CuLi3B4C4 (P2/m, #10), -1.5% [001] uniaxial strain by PBEsol0 (remark: doubtful: the step to a band edge, which was taken from another method's bands, may not hold here) => calculated band gap Eg 1.2 eV
Cd2PI (R3m, #160) by r²SCAN+rVV10 => calculated band gap Eg 0.4 eV
PbAg4SrO4 (C2, #5) by HSE06@PBE => calculated band gap Eg 2.9 eV
CdAu2Ca (Fm-3m, #225) by optB88-vdW => calculated band gap Eg 0.0 eV
Mo2Fe (P-3m1, #164), ordering with P-3m1 symmetry, 42% of pairs unlike by PBE => calculated band gap Eg 0.0 eV
GeSi2O6 (C2, #5), -4.5% isotropic strain within the (001) plane by HSE06@PBE => calculated band gap Eg 6.8 eV
Pt2Ir (Immm, #71) by LDA => calculated band gap Eg 0.0 eV
Hf2ScKSe6 (Amm2, #38), using the KYHf2Se6 cell parameters by PBE (remark: doubtful: the gap is so narrow that the bands may be crossed or inverted) => calculated band gap Eg 0.1 eV
brucite MgH2O2 (P-3m1), +4.5% shear strain between [0001] and [1-100] by GW (G0W0 from PBE) => calculated band gap Eg 7.4 eV
HfSiO4 (Cmmm), +2.4% biaxial strain in the (001) plane, other dimensions held by GW (G0W0 from PBE) => calculated band gap Eg 3.5 eV [lab value: unstrained HfSiO4 (amorphous): band gap = 6.0 eV]
InGaAl2N4 (P-42m), -0.5% biaxial strain in the (001) plane by WC => calculated band gap Eg 1.9 eV
HfZrSi2O8 (P2) by TPSS => calculated band gap Eg 3.4 eV
ordered InTe0.75S0.25 (Cmmm, #65), -0.8% isotropic strain within the (001) plane by PBE (remark: doubtful: the gap is so narrow that the bands may be crossed or inverted) => calculated band gap Eg 0.0 eV
HfZrSiN3 (P3m1) by WC => calculated band gap Eg 0.0 eV
GdRh (Pm-3m), at 4 GPa by r²SCAN => calculated band gap Eg 0.0 eV
CrLiAsBr (P3m1, #156) by HSEsol => calculated band gap Eg 1.1 eV
4H-SiC (P63mc), +1% uniaxial strain along [11-20] by GFN1-xTB (tight binding) => calculated band gap Eg 2.4 eV [lab value: unstrained SiC (4H, P63mc): band gap = 3.26 eV (below 5 K)]
Zn2MgSe3 (Imm2, #44), +3% [001] uniaxial strain by r²SCAN => calculated band gap Eg 2.2 eV
Ge2Ga2Te5 (R3m, #160), +1.5% isotropic strain within the (0001) plane by rev-vdW-DF2 => calculated band gap Eg 0.0 eV
InGaO3 (R32) by GW (G0W0 from PBE) => calculated band gap Eg 3.1 eV [lab value: InGaO3 (β-Ga2O3 type, C2/m): band gap = 3.3 eV (approximate)]
TiSiO4 (C222_1, #20) by PBE => calculated band gap Eg 3.8 eV
MoSe2, atomically thin sheet by HSE06 => calculated band gap Eg 2.2 eV
Cs2PbHgBr6 (P4/mmm) by PBEsol => calculated band gap Eg 0.0 eV
ordered Zr0.25Hf0.5Ti0.25S2 (C222, #21), +3% [001] uniaxial strain by PBEsol (remark: doubtful: the gap is so narrow that the bands may be crossed or inverted) => calculated band gap Eg 0.1 eV
Ga3Al5N8 (P3m1), P3m1 order with 25% unlike pairs by r²SCAN => calculated band gap Eg 3.4 eV
forsterite (Mg2SiO4), -0.75% [100] uniaxial strain by HSE06@PBE => calculated band gap Eg 6.7 eV [lab value: unstrained Mg2SiO4 (forsterite, olivine, Pnma): band gap = 8.8 eV (approximate)]
ordered Cd0.5Mg0.5S0.5Se0.5 (P3m1, #156) by HSE06 => calculated band gap Eg 2.4 eV
ordered W0.5Mo0.5S0.5Se1.5 (P3m1, #156) by PBE+D3(BJ) => calculated band gap Eg 0.7 eV
wurtzite-stannite SnZnAg2S4 by LDA => calculated band gap Eg 0.2 eV
PbC5 (P3m1, #156) by rSCAN => calculated band gap Eg 0.0 eV
ordered CdBeS1.5Se0.5 (Pmm2, #25) by B3LYP => calculated band gap Eg 3.0 eV
ZnNaCO3F (P-6m2, #187), under an applied pressure of 6 GPa by GW (G0W0 from PBE) => calculated band gap Eg 4.9 eV